Calculated properties

According to PET-OMAD-S (machine-learned potential), A15 Mo<sub>3</sub>Ir has an E<sub>f</sub> of -0.10 eV per atom.

According to DFT (PBEsol), Ba2Ca2As2O (I4/mmm) has a CBM effective mass of 0.14 m_0.

According to rSCAN, Mg<sub>2</sub>Hg<sub>4</sub>SeS<sub>5</sub> (Cm) has a CBM effective mass of 0.11 m_0.

According to PET-OMat-S (machine-learned potential), Ti<sub>5</sub>WGa<sub>2</sub> (I4/mmm) has an elastic modulus C<sub>44</sub> of 76.75 GPa, a polycrystalline Poisson's ratio ν (Hill average) of 0.335, a longitudinal sound speed in the polycrystalline material of 5.133 km s⁻¹, a polycrystalline transverse sound velocity of 2.558 km s⁻¹ and a Debye temperature from elastic constants of 337.7 K.

According to hybrid DFT (HSE06), fcc palladium (+0.75% isotropic strain within the (111) plane) has a density of states N(E) averaged over approximately E<sub>F</sub> ± 0.2 eV of 1.500 states/eV per atom and a ⟨v<sub>F</sub>⟩ of 3.749 10⁵ m/s.

According to HSEsol, LiRhSe2 (R3m) has a calculated band gap of 1.58 eV.

According to DFT (PBEsol), LiTiNO (Pmmn) has a directionally averaged hole effective mass (harmonic mean) of 0.370 m_0, a Voigt–Reuss–Hill shear modulus of 110.5 GPa, a Young's modulus (Voigt–Reuss–Hill average) of 267.3 GPa, a polycrystalline Poisson's ratio ν (Hill average) of 0.210 and a longitudinal sound speed in the polycrystalline material of 8.748 km s⁻¹.

According to r²SCAN+SOC, LiMoOsIn (F-43m) has a calculated band gap of 0.00 eV.

According to DFT (r2SCAN), V2CGe (R3m) has a density of states N(E) averaged over approximately E<sub>F</sub> ± 0.2 eV of 0.646 states/eV per atom, a ⟨v<sub>F</sub>⟩ of 2.945 10⁵ m/s, a direction-averaged Drude plasma frequency of 3.951 eV, an in-plane Drude plasma frequency of 4.276 eV, a c-axis Drude plasma frequency of 3.204 eV and a ⟨ρλ⟩ (orientational average) of 12.69 10⁻¹⁶ Ω m².

According to DFT (PBEsol), TiSi<sub>6</sub>C<sub>7</sub> (R3m) has an elastic modulus C<sub>13</sub> of 73.68 GPa, an elastic modulus C<sub>33</sub> of 491.5 GPa, an elastic modulus C<sub>44</sub> of 24.52 GPa and a polycrystalline Poisson's ratio ν (Hill average) of 0.324.

According to DFT (r2SCAN), hcp Au (P63/mmc) (+1% uniaxial strain along [11-20]) has a volumetric mass density of 18.57 g/cm³, a ⟨d<sub>NN</sub>⟩ of 2.883 angstrom, a smallest first-neighbour distance of gold of 2.883 angstrom and a largest Au–ligand distance in the first coordination shell of 2.950 angstrom. In the lab, unstrained Au (fc cubic, Fm-3m) shows a density of 19.3 g/cm³ (293 K).

At the revTPSS level, MgIrCuGa (F-43m) shows an atomic volume of 13.9 Å^3/atom.

According to vdW-DF2, Sr<sub>2</sub>Pt<sub>2</sub>InSi (P4mm) has an atomic volume of 27.6 Å^3/atom.

At the DFT (LDA) level, HfSn3SSe7 (P3m1) (-1.2% biaxial strain in the (0001) plane) shows an E<sub>strain</sub> of 3.122 meV atom⁻¹ and an average of the two in-plane principal stresses (tension taken as positive) of -1.698 GPa.

At the rVV10 level, La<sub>4</sub>Se<sub>3</sub>OAt<sub>4</sub> (Cm) shows a calculated band gap of 1.81 eV.

According to DFT (PBEsol), Pd<sub>4</sub>AgAu<sub>3</sub> (R-3m) has an E<sub>f</sub> of -0.07 eV per atom.

According to DFT (r2SCAN), Cu<sub>2</sub>Sn<sub>2</sub>As<sub>3</sub>Sb (C2) has a wavenumber of the lowest-lying optical phonon at the Brillouin zone centre (negative if imaginary) of 62.22 1/cm.

According to hybrid DFT (HSE06), ordered Sc<sub>0.5</sub>Ga<sub>0.5</sub>N (Cm) (uniaxial strain ε = -1% along [010]) has a wavenumber of the lowest-lying optical phonon at the Brillouin zone centre (negative if imaginary) of 136.4 1/cm.

According to DFT (PBEsol), CsPSSe2 (Immm) (+1.6% uniaxial strain along [100]) has a wavenumber of the lowest-lying optical phonon at the Brillouin zone centre (negative if imaginary) of 27.55 1/cm.

According to DFT (r2SCAN), ScTaC<sub>2</sub> (R-3m) (in the YTaC<sub>2</sub> lattice) has a ρλ along the c-axis of 32.17 10⁻¹⁶ Ω m².

At the hybrid DFT (HSE06) level, HfZrNi<sub>4</sub>B<sub>4</sub> (Cmmm) shows a density of states N(E) averaged over approximately E<sub>F</sub> ± 0.2 eV of 0.340 states/eV per atom.

At the DFT (PBEsol) level, CoNi<sub>2</sub>Ga (P4/mmm) (in the PtNi<sub>2</sub>Ga lattice) shows a total magnetic moment per atom of 0.50 μB per atom.

At the GLLB-SC level, Mg2PbSiP4 (I-4) shows a CBM effective mass of 0.38 m_0.

At the hybrid DFT (HSE06) level, Y<sub>2</sub>Cu<sub>3</sub>In (Cm) shows a density of states N(E) averaged over approximately E<sub>F</sub> ± 0.2 eV of 0.463 states/eV per atom.

At the DFT (r2SCAN) level, Y<sub>2</sub>ScAg<sub>3</sub>O<sub>6</sub> (C2/m) shows a mean bond length between the Ag site and its 2 nearest neighbours of 2.064 angstrom.

At the hybrid DFT (HSE06) level, CsAgO2 (C2/c) shows a calculated direct gap E<sub>g</sub>,dir of 3.098 eV.

At the WC level, Fe<sub>3</sub>N<sub>2</sub> (I4/mmm) (remark: not the ground state) shows a total magnetic moment per atom of 0.00 μB per atom.

According to r²SCAN+SOC, Rb3TlCl4 (I4/mmm) (-3% biaxial strain in the (100) plane) has a calculated band gap of 3.50 eV.

At the DFT (r2SCAN) level, ordered GaP<sub>0.6</sub>Sb<sub>0.4</sub> (R3m) (+1% isotropic strain within the (11-20) plane) shows a wavenumber of the lowest-lying optical phonon at the Brillouin zone centre (negative if imaginary) of 40.77 1/cm.

At the DFT (r2SCAN) level, CsBrF<sub>2</sub> (Pnnm) (under biaxial strain of +1.5% in the (010) plane, other dimensions fixed) shows an E<sub>strain</sub> of 1.069 meV atom⁻¹ and an average of the two in-plane principal stresses (tension taken as positive) of 0.394 GPa.

According to DFT (PBEsol), AlScZr2 (P4mm) has an atomic volume of 20.8 Å^3/atom.

According to SCAN+rVV10, ordered Ga<sub>0.5</sub>Al<sub>0.5</sub>N (R-3m) (uniaxial strain ε = +1.5% along [0001]) has an atomic volume of 8.9 Å^3/atom.